Simulation summary

- C_1 on clean TaC(100): r²SCAN+rVV10 d_min(adatom–C) at the lowest-energy adsorption site 1.28 angstrom, perpendicular height over the clean surface's highest atom, in the most favorable site 1.19 angstrom, Bader charge in the most favourable adsorption site -0.73 e, abs(μ_spin) on the adatom (Hirshfeld, lowest site) 0.00 μB
- single Ru adatom on graphene under 3% of biaxial tension: r²SCAN+rVV10 d_min(adatom–C) at the lowest-energy adsorption site 2.24 angstrom, perpendicular height over the clean surface's highest atom, in the most favorable site 1.67 angstrom, Bader charge in the most favourable adsorption site 0.50 e, abs(μ_spin) on the adatom (Hirshfeld, lowest site) 1.72 μB
- C_1 on clean TiC(100): r²SCAN+rVV10 d_min(adatom–C) at the lowest-energy adsorption site 1.37 angstrom, perpendicular height over the clean surface's highest atom, in the most favorable site 0.72 angstrom, Bader charge in the most favourable adsorption site -0.77 e, abs(μ_spin) on the adatom (Hirshfeld, lowest site) 0.00 μB
- a single Ru adatom on Co(0001) with a quarter monolayer of C: RPBE (remark: the added element's arrangement is assumed) nearest C neighbor distance in the transition-state geometry of the most favorable hop 1.83 angstrom, hTS of the easiest hop (zero at the clean surface's outermost atom) 0.98 angstrom, q_Bader at the saddle point of the easiest hop 0.19 e, magnitude of the adatom's Hirshfeld magnetic moment (spin only) at the easiest hop's transition state 1.00 μB